Simulation summary

We ran r2SCAN meta-GGA on one impact of a neutral 50 eV Kr atom on fluorinated monoclinic HfO2(-111), with 18.3 F per nm² (incident along the normal, aimed at a point 0.1 Å from the highest Hf atom, on a line that passes 0.54 Å from F 1.8 Å above the top and 0.10 Å from Hf at the top, slab at 0 K, at the moment of the greatest force on the projectile) (remark: not checked against measurements; one trajectory, not a mean) and found that its potential energy (relative to the slab at rest and the projectile far away) is 19.23 eV.
When a Zn atom (neighbours O at 1.93, 1.97, 2.03 and 2.05 Å; nearest metal Ga at 3.04 Å) in amorphous Ga-Zn oxide (Ga:Zn = 5:1) (defect-free, quenched sample 4) is calculated with LAK ΔSCF on r²SCAN geometries (remark: not checked against measurements; a learned potential made the glass), the core-level Zn 2p binding-energy shift (relative to its element's mean in the defect-free film) is -0.35 eV.
When the gas-phase oxidative addition Rh(Me-amd)(CO)2 + GeH4 → RhH(Me-amd)(GeH3)(CO)2 (Me-amd: N,N'-dimethylacetamidinate) is calculated with ωB97M-V//ωB97X-D3(BJ), the Eckart tunneling factor at the highest transition state (100 °C) is 1, the Eckart tunneling factor at the highest transition state (200 °C) is 1, the Eckart tunneling factor at the highest transition state (300 °C) is 1 and the Eckart tunneling factor at the highest transition state (400 °C) is 1.
When a Zn atom (neighbours O at 1.94, 1.98, 2.05, 2.22 and 2.27 Å; nearest metal Ga at 3.12 Å; 3.34 Å from the defect) at an O vacancy with one H 3.6 Å away (charge 0; as H on metal; the missing O was bonded to 2 Ga and 1 Zn; the metals nearest to the vacant site are Ga at 1.6 Å, Ga at 1.8 Å, Zn at 2.1 Å, Ga at 3.2 Å and Ga at 3.3 Å) in amorphous oxide of Ga and Zn in the atomic ratio 2:1 is calculated with r2SCAN meta-GGA (remark: not checked against measurements; a learned potential made the glass; the isotropic part lacks core polarization; this form is never the stable one in HSE06), the isotropic ⁶⁷Zn hyperfine coupling is 13.4 MHz, the principal ⁶⁷Zn hyperfine value (smallest in size) is 11.9 MHz, the principal ⁶⁷Zn hyperfine value (middle in size) is 12.6 MHz and the principal ⁶⁷Zn hyperfine value (largest in size) is 15.7 MHz.
When the reaction HF(g) → F(surface) + 1/2 H2(g) on initially bare Ir(100), after adsorbing 10.2 F per nm² (1.18 nm² cell) is calculated with RPBE//r²SCAN+rVV10 (remark: r2SCAN+rVV10 missed its lab check), the mean reaction energy (from zero up to this coverage) is 0.52 eV.
We ran HSE06 on r²SCAN geometries on an O atom (bonded to 1 In, 1 Ga and 1 Zn; 3.14 Å from the defect) at interstitial H (charge -1; as H on metal; nearest metals In at 1.8 Å, In at 2.7 Å, Zn at 2.8 Å, Zn at 2.9 Å and Zn at 3.5 Å) in amorphous In-Ga-Zn-O (In:Ga:Zn = 2:1:1) (remark: such values missed their lab check; a learned potential made the glass; usually not the lowest form at this charge; the sign means little, as η is near 1) and found that its quadrupole coupling C_Q of ¹⁷O is -5.24 MHz.
We ran rev-vdW-DF2//r²SCAN+rVV10 on the reaction O-Ge(OEt)3* + Te(SiMe3)2 → O-Ge(OEt)2(Te(SiMe3))* + SiMe3(OEt) (ligand swap with a co-reactant; following O-H* + Ge(OEt)4 → O-Ge(OEt)3* + EtOH; the grafted Ge is bonded to one O of the surface) on hydroxylated α-cristobalite SiO2(101) (single silanols, 4.9 OH/nm²) (in-plane supercell area of 1.63 nm²) (remark: not checked against measurements) and found that its activation barrier (from the adsorbed state) is 1.19 eV, its transition-state energy (relative to the separated reactants) is 0.56 eV, its reverse barrier (from the adsorbed products) is 1.94 eV and its overall barrier (largest rise from any state to a later one, desorption included) is 1.19 eV.
We ran RPBE on diffusion of the interstitial N along the coincidence interface of NiAl(110) with Ru(0001) (commensurate 8:15 supercell, rotated 30°, with Ru strained -0.2%/-2.2%) (remark: the same calculation in r2SCAN missed its lab check; an idealized interface) and found that its segregation energy from the same defect in bulk NiAl (negative if bound) is -1.01 eV.
When C-doped InSb (F-43m, 2.3×10²⁰ cm⁻³, 1.56% of In sites substituted) (ordered neutral dopants, r2SCAN+rVV10 lattice parameters of the pristine host, spin-orbit coupling neglected) is calculated with LAK on r²SCAN geometries (remark: not checked against measurements; the conduction band edge is ill-defined), the shift on doping of the lowest level into which the conduction band edge splits is -0.524 eV, the spectral weight of the lowest level into which the conduction band edge splits is 38 %, the shift on doping of the second-lowest level into which the conduction band edge splits is 0.228 eV and the spectral weight of the second-lowest level into which the conduction band edge splits is 58 %.
When an O atom (bonded to 3 In; 1.84 Å from the defect) at an O vacancy holding two H (charge +2; as one H on metal and a hydroxyl; the missing O was bonded to 4 In; nearest metals In at 2.1 Å, In at 2.3 Å, In at 2.3 Å, In at 2.7 Å and Zn at 3.7 Å) in amorphous oxide of In and Zn in the atomic ratio 2:1 is calculated with HSE06 on r²SCAN geometries (remark: such values missed their lab check; a learned potential made the glass), the quadrupole coupling C_Q of ¹⁷O is 4.99 MHz.
When zinc on the gallium sublattice at the Ga-core 30° Shockley partial dislocation in GaP (space group No. 216) (Burgers vector 1/6⟨112⟩, line along ⟨110⟩, glide plane (111), core structure: glide set, with its core atoms paired along the line, one defect per 15.4 Å of line) is calculated with HSE06 on r²SCAN geometries (remark: not checked against measurements), the most stable charge state (at the core, Fermi level at mid-gap) is 1 e and the most stable charge state (in the bulk, Fermi level at mid-gap) is -1 e.
We ran r²SCAN-D4/SMD//B3LYP-D4 on the aqueous cleavage of the Ti-O bond of Ti(OSiH3)2(OH)-OSiH3 (a cluster model of a silicate of Ti) by OH⁻ (3 further explicit waters, etchant at 1 mol/L, hydrolysis) (remark: this method missed its lab check; the metal has fewer neighbors than in many solids, so may react far more easily than its film; the metal may hold too few waters; ωB97M-V's barriers on metals are below measured ones; forms with a further bridge, which can be much lower, were left out) and found that its Gibbs energy barrier at 25 °C (largest rise from the reactants or any minimum reached first) is 28.5 kJ/mol and its log10 of the Eyring rate per bond in s⁻¹ (25 °C, 1 mol/L of etchant) is 7.8.